| Formula | System | Functional | Remark | Result |
|---|---|---|---|---|
| α-cristobalite SiO2(101) with 4.9 NH2 per nm² | band of the Si-N stretch of NH2 bonded to Si (mixed with the motion of the slab's own bonds; 7 modes per cell), 1.6 nm² cell | r2SCAN+rVV10 | such values missed their lab check in r2SCAN+rVV10; one of several forms of this termination | ω_harm (intensity-weighted mean) 870 cm^-1; harmonic frequency with H replaced by D 829 cm^-1 |
| amorphous InGaZnO₄ | Ga atom (bonded to 4 O; 3.38 Å from the defect) at interstitial H (charge -1; as a hydroxyl; nearest metals Zn at 2.4 Å, Zn at 2.6 Å, In at 2.8 Å, In at 2.8 Å and In at 2.9 Å) | LAK on r2SCAN geometries | such values missed their lab check; a learned potential made the glass; it may ionize in a larger cell; metals trap two of the electrons, and in HSE06 such forms are almost never as stable as charge +1 | ⁷¹Ga QCC (C_Q) 10.7 MHz |
| Si(100)-(2×1) with the dangling bond of every dimer atom saturated by one H | P atom (in Cl2P; bonded to 2 Cl, and to Si of the surface) of reacted PCl3 (split into Cl2P (on Si) and Cl (on Si)), adsorbate coverage of 0.85 per nm² | HSE06 ΔSCF on r2SCAN+rVV10 geometries | not checked against measurements; other products may be lower; less sure, as electrons probably drifted into a level that the hole pulls down | P 2p3/2 CLS relative to P coordinated to 3 Cl in an isolated PCl₃ molecule -3.68 eV |
| the reaction Ru(C2H5)Cp(CO)2* → Ru(cyclo[CCHCHCHCH])(C2H5)(CO)2* + H* on Ru(10-15) | - | RPBE//rev-vdW-DF2 | this method puts whole depositions too far uphill | ΔEr (each adsorbed species calculated separately) -1.03 eV |
| hydroxylated m-HfO₂(-111) with terminal and bridging OH coverages of 2.3 and 2.3 nm⁻² | surface O atom (bonded to 3 Hf, and to Si of the adsorbate; 1.2 Å below the adsorbate-free surface's top heavy atom) beside intact adsorbed SiH4, adsorbate coverage of 0.76 per nm² | r2SCAN ΔSCF on r2SCAN+rVV10 geometries | its lab check passed, but had no case like this | O 1s BE (vs. E_vac of the adsorbate-free surface, one-point calibration to experiment) 536.14 eV; oxygen 1s core-electron binding energy shift (ΔCEBE) from the same level in the substrate 0.94 eV; initial-state contribution to the O 1s core-level shift relative to the substrate peak 0.55 eV; final-state (screening) contribution to the O 1s binding energy shift from the substrate line 0.39 eV |
| Mo(110)-(2×1) with 0.5 ML of O in threefold hollow sites | C atom (in C3H7Cl2Si; bonded to 3 H and C) of reacted Si(nPr)Cl3 (split into C3H7Cl2Si (on O) and Cl (on Mo)), adsorbate coverage of 0.89 per nm² | r2SCAN ΔSCF on r2SCAN+rVV10 geometries | its lab check passed, but had no case like this; other products may be lower | Fermi-referenced C 1s XPS binding energy calibrated to a single measured peak 284.52 eV |
| amorphous mixed oxide of indium, gallium and zinc in the atomic proportions 1:1:4 | Zn atom (bonded to 4 O at 1.94 to 2.07 Å), undefected host, quenched structure no. 2 | LAK on r2SCAN geometries | such values missed their lab check; a learned potential made the glass | electric quadrupole interaction constant C_Q(⁶⁷Zn) -18.4 MHz |